DFT-r2SCAN predicts that Sc2Mg3Al3 (Pm) has a L* of 80, a color coordinate a* of 1, a CIELAB yellow-blue coordinate b* of 2 and a CIELAB chroma of 2.
DFT-r2SCAN predicts that Fe₃SnGe₂ (P6/mmm, #191) has a L* of 76, a color coordinate a* of 1, a CIELAB yellow-blue coordinate b* of 1 and a CIELAB chroma of 1.
DFT-r2SCAN predicts that MnPt₆Ga (P4/mmm, #123) has a L* of 81, a color coordinate a* of 2, a CIELAB yellow-blue coordinate b* of -3 and a CIELAB chroma of 4.
DFT-r2SCAN gives ScIr6Ga5 (Immm) a L* of 73, a color coordinate a* of 2, a CIELAB yellow-blue coordinate b* of 1 and a CIELAB chroma of 3.